Calculated properties

[evGW0@r2SCAN] WMoO4 (space group R3m): computed direct gap E_g,dir = 2.228 eV